Computed values

Crystal & System & Method & Remark & Result \\
\hline
single gas-phase pair of neutral C and Re atoms & lowest electronic state found, head-on collision, by centre-of-mass energy & scalar-relativistic ωB97M-V & not checked against measurements; lacks spin-orbit coupling, which matters here & distance of closest approach r0 at E = 1 eV 1.316 Å; distance of closest approach r0 at E = 3 eV 1.277 Å; distance of closest approach r0 at E = 10 eV 1.184 Å; distance of closest approach r0 at E = 30 eV 1.040 Å; distance of closest approach r0 at E = 100 eV 0.839 Å \\
α-AlF3(01-12) at its sixfold site & ligand transfer F* + BCl3 → Cl* + BFCl2, which hands Cl to a top Al atom (originally bonded to 6 F; already with 2 Cl in place of as many F), 1.92 nm² cell & transition-state theory on RPBE//r2SCAN+rVV10 & r2SCAN+rVV10 missed its lab check on barriers; a higher saddle may lie on the way; the barrier may be largely the molecule's release from another site; the products lie above the transition state; this method's largest rise lies between other states & log10 of the gas-surface reaction rate per open site in s⁻¹ at 1 Torr and 150 °C, gas phase as the initial state -27.7; log10 of the gas-surface reaction rate per open site in s⁻¹ at 1 Torr and 250 °C, gas phase as the initial state -22.1; log10 of the gas-surface reaction rate per open site in s⁻¹ at 1 Torr and 350 °C, gas phase as the initial state -18.3 \\
a-HfO2 (6.7 OH/nm²) & reaction O-[C4H12NSi]* + HfCp(OMe)3 → O-Hf(C5H5)(OMe)2* + [C4H12NSi]OMe (HfCp(OMe)3 = (cyclopentadienyl)trimethoxohafnium) at a full inhibitor layer of bis(dimethylamino)dimethylsilane (bound by SiMe2(NMe2)2 + H* → SiC4H12N* + C2H7N; 1.7 per nm²), less one molecule per cell,, 1.19 nm² cell, gas at 10 Pa & transition-state theory on HSE06-D3(BJ)//r2SCAN+rVV10 & not checked against measurements; one patch of a glass that a learned potential made; with estimated vibrations & log10 of the surface reaction rate constant relative to the adsorbed state, k in s⁻¹, T = 250 °C -7.0 \\
zircon-type ZrSiO4 & O vacancy (V_O), charge +2, atom: Zr with 7 O at 2.01 to 2.29 Å, 2.3 Å from the defect & PBEsol ΔSCF on r2SCAN geometries & such values missed their lab check, which had only other elements & Zr 3d BE shift vs. pristine crystal 0.74 eV \\